First-principles data

| compound | system | functional | remark | energy difference from the polar Pca2_1 phase, E − E(Pca2_1) [meV per formula unit] |
|---|---|---|---|---|
| tetragonal (P42/nmc) HfO2 with V on 3.12% of the cation sites and N on 1.56% of the anion sites | stress-free, one quasi-random Hf31VO63N cell | PBEsol | the same calculation in r2SCAN+rVV10 missed its lab check; the tetragonal cell is distorted, and is tetragonal only on average | 51.9 |
| antipolar orthorhombic (Pbca) Hf0.5Zr0.5O2 with La on 3.12% of the cation sites, Ga on 3.12% of the cation sites and compensating vacancies on 1.56% of the O sites | stress-free, one quasi-random Hf15Zr15LaGaO63 cell | r²SCAN | not checked against measurements | -14.4 |
| Te-doped t-HfO₂ (P42/nmc, 6.25% Te on cation sites) | σ = 0, single SQS configuration, Hf₃₀Te₂O₆₄ | r²SCAN | the same calculation in r2SCAN+rVV10 missed its lab check; the tetragonal cell is distorted, and is tetragonal only on average | 77.4 |
| P42/nmc HfO₂ containing 3.12 cation% Gd, 3.12 cation% Sc and compensating vacancies on 1.56% of O sites | σ = 0, single SQS configuration, Hf₃₀GdScO₆₃ | LDA | the same calculation in r2SCAN+rVV10 missed its lab check; the tetragonal cell is distorted, and is tetragonal only on average | 28.0 |
| Mn-doped Pbcn HfO₂ (3.12 cat.% Mn) with compensating O vacancies on 1.56% of O sites | σ = 0, single SQS configuration, Hf₃₁MnO₆₃ | r²SCAN | not checked against measurements | 37.1 |
| P21/c-phase ZrO₂ doped with yttrium (6.25% of cations), with oxygen vacancies on 1.56% of oxygen sites for charge compensation and on another 1.56% without compensation | σ = 0, single SQS configuration, Zr₃₀Y₂O₆₂ | r2SCAN+rVV10 | not checked against measurements | -19.7 |
| P21/c ZrO₂ with 12.5% of the cations replaced by Cr, charge-balanced by O vacancies at 3.12% site concentration | σ = 0, single SQS configuration, Zr₂₈Cr₄O₆₂ | PBEsol | not checked against measurements | -56.1 |
| antipolar orthorhombic (Pbca) ZrO2 with Ge on 12.5% of the cation sites, with the dopants filling adjacent cation planes in turn, normal to the polar phase's a axis | Zr₂₈Ge₄O₆₄ supercell, zero stress | LDA | not checked against measurements | 25.4 |
| P42/nmc-phase ZrO₂ whose cation sites are 12.5% Lu and whose O sites are 3.12% vacant, the vacancies compensating the dopant | σ = 0, single SQS configuration, Zr₂₈Lu₄O₆₂ | r2SCAN+rVV10 | this method missed its lab check | -33.2 |
| tetragonal (P42/nmc) ZrO₂ co-doped with 3.12 at.% Sc and 3.12 at.% Nb (cation basis) | σ = 0, single SQS configuration, Zr₃₀ScNbO₆₄ | r²SCAN | the same calculation in r2SCAN+rVV10 missed its lab check | 28.6 |
| La-doped Pbcn HfO₂ (12.5 cat.% La) with compensating O vacancies on 3.12% of O sites | σ = 0, single SQS configuration, Hf₂₈La₄O₆₂ | r2SCAN+rVV10 | not checked against measurements | 50.7 |
| P42/nmc-phase Hf₀.₅Zr₀.₅O₂ whose cation sites are 3.12% Zn and whose O sites are 1.56% vacant, the vacancies compensating the dopant | σ = 0, single SQS configuration, Zr₁₆Hf₁₅ZnO₆₃ | HSE06 on r2SCAN+rVV10 geometries | the same calculation in r2SCAN+rVV10 missed its lab check | 34.7 |
| monoclinic (P21/c) ZrO2 with La on 6.25% of the cation sites and compensating vacancies on 1.56% of the O sites | stress-free, one quasi-random Zr30La2O63 cell | LDA | not checked against measurements | -13.7 |
| monoclinic (P21/c) Hf0.5Zr0.5O2 with Gd on 12.5% of the cation sites and compensating vacancies on 3.12% of the O sites | stress-free, one quasi-random Hf14Zr14Gd4O62 cell | r²SCAN | not checked against measurements | -26.4 |
| tetragonal (P42/nmc) HfO2 with Y on 6.25% of the cation sites, compensating vacancies on 1.56% of the O sites and uncompensated vacancies on 1.56% of the O sites | stress-free, one quasi-random Hf30Y2O62 cell | r²SCAN | the same calculation in r2SCAN+rVV10 missed its lab check; the tetragonal cell is distorted, and is tetragonal only on average | 30.2 |
| ZrO₂ in the antipolar Pbca phase with Si substituting on 3.12% of cation sites and uncompensated V_O on 1.56% of O sites | σ = 0, single SQS configuration, Zr₃₁SiO₆₃ | PBEsol | not checked against measurements | -0.9 |